Simulation summary

LaRhSn2 (Cmcm, No. 63), (100)-oriented surface, 9.0 Å slab
functional: HSE06
work function: 3.76 eV

Cs2ScAgF6 (Fm-3m, No. 225)
functional: BEEF-vdW
formation energy: -3.11 eV/atom

NbCo2Al3 (P4/mmm, No. 123)
functional: HSE06
density of states within about 0.4 eV of the Fermi level: 0.327 states/eV per atom

Co4GaSe8 (F-43m, No. 216), (001)-oriented surface, 10.0 Å slab
functional: r2SCAN
surface energy: 0.32 J/m2

rock-salt indium(II) selenide, Li-on-In substitution, 1/16 substitution
functional: HSE06
remark: doubtful: it includes the strain energy of another functional's geometry
substitution energy: -1.75 eV

Ca2Al2Se5 (P-3m1), neutral Ca vacancy, 36-atom cell
functional: HSE06+D3(BJ)
remark: doubtful: the moment doesn't fit the electron count, so bands are partly filled on this k-mesh
calculated widest gap near the Fermi level: 1.238 eV
calculated gap between filled and empty levels: 0.000 eV
net spin moment of the cell: 1 μB
largest spin moment on one atom: 0.250 μB

Sc5C (R-3m)
functional: PBEsol
bulk modulus: 66 GPa

FeCo5Ni12 (Cmmm, No. 65), (010)-oriented surface, 10.5 Å slab
functional: MEAM (force field)
surface energy: 1.88 J/m2

Hf2TiNbSi8 (Pm, No. 6)
functional: r2SCAN
density of states within about 0.4 eV of the Fermi level: 0.336 states/eV per atom

Y2BiTe (R-3m, No. 166), (11-20)-oriented surface, 4.4 Å slab
functional: SG4
remark: doubtful
density of states within about 0.2 eV of the Fermi level: 0.741 states/eV per atom

LaCO (C2/m, No. 12), (010)-oriented surface, 4.0 Å slab
functional: HSE06@PBE
calculated band gap: 5.03 eV

RbSO4F (P-1, No. 2), P-on-O substitution (site 4 of 4), 1/16 substitution
functional: r2SCAN+rVV10
calculated widest gap near the Fermi level: 2.088 eV
calculated gap between filled and empty levels: 2.088 eV

TiPd7 (C2/m, No. 12), Ni-on-Pd substitution (next to 12 Pd), 1/28 substitution
functional: r2SCAN+rVV10
density of states within about 0.4 eV of the Fermi level: 0.814 states/eV per atom
spin polarisation near the Fermi level: -5.19 %
net spin moment of the cell: 1.319 μB
largest spin moment on one atom: 1.098 μB

GeSi7C7Sn (P3m1), Al substituting for Si (site 4 of 7), 1 in 21
functional: r2SCAN
density of states within about 0.4 eV of the Fermi level: 0.065 states/eV per atom

Nb4WSi3 (I4/mcm, No. 140), (101)-oriented surface, 6.7 Å slab
functional: PBEsol
work function: 4.09 eV

orthorhombic-II zirconium(IV) oxide
functional: PBEsol
median energy of the optical transitions: 7.779 eV

K2P3 (Fddd, No. 70), neutral vacancy on the K sublattice (8-fold site), 40-atom supercell, P-rich conditions
functional: PET-OMat-S (machine-learned potential)
formation energy: 0.02 eV

Pd3Ag2Al (C2/m, No. 12)
functional: r2SCAN+D3(BJ)+SOC
density of states within about 0.4 eV of the Fermi level: 0.254 states/eV per atom

Mg2MnAu9 (P4/mmm), neutral N interstitial, 24-atom cell
functional: r2SCAN
largest shift of a host atom: 0.235 Å

In2S2Te (I41md, No. 109), P-on-S substitution, 1/12 substitution
functional: HSE06
calculated gap between filled and empty levels: 0.000 eV

Ga4AlAs5 (Imm2, No. 44)
functional: MACE-MPA-0 (machine-learned potential)
formation energy: -0.38 eV/atom

MgO2 (magnesium dioxide) (Pa-3, No. 205), As-on-Mg substitution, 1/16 substitution
functional: r2SCAN
remark: doubtful: the cell's symmetry or starting geometry may have kept it from a lower structure
largest spin moment on one atom: 0.068 μB

Sr4Sn2Bi5 (P2/m)
functional: r2SCAN
lattice constant a: 8.162 Å
lattice constant b: 4.691 Å
lattice constant c: 10.11 Å
density: 7.034 g/cm³
mean distance to the nearest neighbour: 3.180 Å
β of the conventional cell: 95.37 °

Ag2V3S6Se (P-62m, No. 189)
functional: r2SCAN
density of states within about 0.4 eV of the Fermi level: 0.456 states/eV per atom

Y2RuNi3P4 (P-4m2), neutral P vacancy (site 1 of 3), 30-atom cell, from the pure elements
functional: PET-MAD-S 1.6 (machine-learned potential)
formation energy: 0.79 eV

MgH2OCl2 (Pnma, No. 62), (100)-oriented surface, 13.2 Å slab
functional: TPSS
remark: doubtful: it includes the strain energy of another functional's geometry
surface energy: 0.18 J/m2

LaAuSi (P-6m2, No. 187)
functional: SOGGA
density of states within about 0.4 eV of the Fermi level: 0.698 states/eV per atom

TaSn3S8 (P-3m1, No. 164), neutral Ta-on-Sn antisite defect (site 1 of 2), 36-atom supercell, referenced to the pure elements
functional: PET-OMAD-S (machine-learned potential)
remark: doubtful: it includes the strain energy of another functional's geometry
formation energy: -1.67 eV

RbNaCuP (P21/m, No. 11), neutral vacancy on the P sublattice, 32-atom supercell
functional: r2SCAN+D3(BJ)-ATM
net spin moment of the cell: 0.987 μB

Cd4SSe3 (Pm, No. 6), neutral interstitial Cd, 32-atom supercell
functional: mBEEF
net spin moment of the cell: 0.069 μB
largest spin moment on one atom: 0.016 μB

TiAl3 (titanium trialuminide) (I4/mmm, No. 139), Sc-on-Al substitution (site 2 of 5), 8.33% Sc-doped
functional: HSE06
density of states within about 0.4 eV of the Fermi level: 0.379 states/eV per atom

body-centered cubic molybdenum
functional: LDA
bulk modulus: 290 GPa
experiment: bulk modulus 272.5 GPa (298 K, isothermal)